Crystal; System; Theory; Remark; O 1s XPS binding energy shift (initial-state approximation) referenced to the mean of all O sites in the defect-free film [eV]; Initial-state O 1s core-level binding energy shift relative to the same atom in the defect-free structure [eV]
amorphous InGaZnO4; "O atom (bonded to 2 In, 1 Ga and 1 Zn; 3.78 Å from the defect) at interstitial H (charge -1; as H on metal; nearest metals Zn at 1.8 Å, Ga at 1.8 Å, In at 2.1 Å, In at 2.7 Å and Zn at 3.1 Å)"; r2SCAN; "not checked against measurements; a learned potential made the glass; usually not the lowest form at this charge; without the cell's charged background, about 0.2 eV higher per unit of positive charge; with the core hole its sign may differ"; -0.10; -0.27